{"formula": "NiBr2", "sg": "R-3m", "case": "+0.8% biaxial strain in the (0001) plane", "xc": "r²SCAN+rVV10", "net spin moment [μ_B/atom]": 0.67}
{"formula": "monoclinic Ba2CoGaF9", "sg": "P2_1", "xc": "DFT (r2SCAN)", "net spin moment [μ_B/atom]": 0.23}
{"formula": "tetragonal SrFeNSe2", "sg": "P4/mmm", "xc": "DFT-PBEsol", "net spin moment [μ_B/atom]": 0.27}
{"formula": "monoclinic TiV2NbO8", "sg": "Pm", "case": "biaxial ε_∥ = +1%, (010) plane", "xc": "DFT-PBE", "net spin moment [μ_B/atom]": 0.25}
{"formula": "Mg2LaNi9", "sg": "R-3m", "case": "+1% biaxial strain in the (0001) plane, other dimensions held", "xc": "DFT-PBEsol", "remark": "doubtful", "net spin moment [μ_B/atom]": 0.18}
{"formula": "rhombohedral MgCoO3", "sg": "R-3", "xc": "hybrid DFT (HSE06)", "net spin moment [μ_B/atom]": 0.20}
{"formula": "cubic VNiSi", "sg": "F-43m", "xc": "DFT-PBEsol", "net spin moment [μ_B/atom]": 0.29}
{"formula": "hexagonal MnTe", "sg": "P6_3/mmc", "xc": "TPSS", "net spin moment [μ_B/atom]": 0.00}
{"formula": "orthorhombic Li2CrGeO5", "sg": "Pmn2_1", "xc": "DFT (r2SCAN)", "net spin moment [μ_B/atom]": 0.22}
{"formula": "trigonal Sr2ZrVS6", "sg": "P-3m1", "xc": "DFT (r2SCAN)", "net spin moment [μ_B/atom]": 0.10}
{"formula": "orthorhombic FeCoPdIr", "sg": "Pmmm", "xc": "DFT-PBE", "net spin moment [μ_B/atom]": 1.31}
{"formula": "cubic Mg4VN4", "sg": "P-43m", "xc": "r²SCAN+rVV10", "net spin moment [μ_B/atom]": 0.11}
{"formula": "trigonal VSn2S3Se3", "sg": "P3m1", "case": "uniaxially strained by -3.6% along [1-100]", "xc": "DFT (LDA)", "net spin moment [μ_B/atom]": 0.11}
{"formula": "Mg4FeIn", "sg": "Cmcm", "xc": "DFT-PBE", "net spin moment [μ_B/atom]": 0.00}
{"formula": "monoclinic RuCo5", "sg": "P2/m", "case": "uniaxially strained by +1% along [010]", "xc": "DFT-PBE", "net spin moment [μ_B/atom]": 1.40}
{"formula": "rhombohedral MnHfO3", "sg": "R3c", "case": "biaxially strained by +1.5% in the (0001) plane, cell otherwise fixed", "xc": "DFT-PBE", "net spin moment [μ_B/atom]": 0.00}